First-principles data

| Formula | Space group | Theory | Result |
|---|---|---|---|
| monoclinic La₄SnPbO₁₀ | P2/m | HISS | hole effective mass m_h* harmonically averaged over directions 1.666 m_0; Voigt–Reuss–Hill shear modulus 72.16 GPa; E_Hill 189.1 GPa; highest phonon frequency at q = 0 for the cell used in the calculation 613.5 cm⁻¹; mixing energy relative to La₂SnO₅ and La₂PbO₅ in the Pbam structure 1.682 meV per atom; Poisson's ratio (Hill) 0.310 |
| monoclinic LaYTa₂O₈ | C2 | HSE | hole effective mass m_h* harmonically averaged over directions 1.876 m_0; mixing energy relative to YTaO₄ and LaTaO₄ in the C2/c structure 13.49 meV per atom |
| Bi4Se3S5 | Cm | DFT-LDA | hole effective mass m_h* harmonically averaged over directions 0.268 m_0 |
| monoclinic As₄O₂Se₃S | Cm | SOGGA | hole effective mass m_h* harmonically averaged over directions 0.653 m_0 |